First-principles data

When C14H14N4O6 [P-1] is calculated with r²SCAN+rVV10, the me* at 20° from [1−10] is 2.6 mₑ and the me* at 18° from [110] is 3.9 mₑ. When Br5CdCsK2 [I4/mcm] is calculated with r²SCAN+rVV10, the electron effective mass in the ab plane is 0.53 mₑ and the electron effective mass along the c axis is 0.44 mₑ. When GeHgTe4Tl2 [I-42m] is calculated with r²SCAN+rVV10, the electron effective mass in the ab plane is 0.16 mₑ and the electron effective mass along the c axis is 0.14 mₑ. We ran r²SCAN on Cr4Ga6Se15 [Cm] and found that its me* at 9° from [101] is 4.2 mₑ, its electron m* (∥ b) is 8.9 mₑ and its electron effective mass along a direction 23° from [100] is 17 mₑ. We ran r²SCAN on Cu3O4Sr [Cmmm] and found that its me* along a is 0.39 mₑ and its electron m* (∥ b) is 3.8 mₑ. We ran r²SCAN on AlF8HgLi2 [Cmmm] and found that its me* along a is 2.6 mₑ, its electron effective mass along the c axis is 4.6 mₑ and its electron m* (∥ b) is 38 mₑ. We ran r²SCAN+rVV10 on CrSbSe3 [P21/m] and found that its electron effective mass at 18° from the normal to the bc plane is 0.41 mₑ, its electron m* (∥ b) is 0.63 mₑ and its conduction-band effective mass at 18° from the c axis is 0.84 mₑ. We ran r²SCAN on Ca2NpO5 [Cmcm] and found that its me* along a is 1.8 mₑ. We ran r²SCAN+rVV10 on In2S5 [Cc] and found that its electron m* (∥ b) is 0.29 mₑ, its me* at 2° from [10−1] is 0.35 mₑ and its electron effective mass at 21° from the normal to the bc plane is 0.45 mₑ. We ran r²SCAN on Na3PrPm2S6 [C2/m] and found that its electron m* (∥ b) is 0.50 mₑ, its me* along a is 0.50 mₑ and its conduction-band effective mass normal to the (001) plane is 0.68 mₑ. We ran r²SCAN+rVV10 on Cl6PbRbY [P-31c] and found that its electron effective mass in the ab plane is 3.2 mₑ and its electron effective mass along the c axis is 3.2 mₑ. When UO2(IO3)2 [P21/c] is calculated with r²SCAN, the me* along a is 6.8 mₑ and the electron m* (∥ b) is 50 mₑ. We ran r²SCAN on CsHS2O7 [P-1] and found that its me* at 15° from [1−11] is 0.52 mₑ, its me* at 16° from [10−1] is 0.62 mₑ and its me* at 15° from [111] is 0.67 mₑ. When HgC10N2H8Br2 [Cmmm] is calculated with r²SCAN+rVV10, the electron effective mass along the c axis is 1.7 mₑ, the me* along a is 2.3 mₑ and the electron m* (∥ b) is 35 mₑ. When BiKO6Sr3 [R-3c] is calculated with r²SCAN, the electron effective mass in the ab plane is 0.47 mₑ and the electron effective mass along the c axis is 0.54 mₑ. We ran r²SCAN+rVV10 on Cd2Cl8Cs3K [P-3m1] and found that its electron effective mass in the ab plane is 0.51 mₑ and its electron effective mass along the c axis is 0.48 mₑ.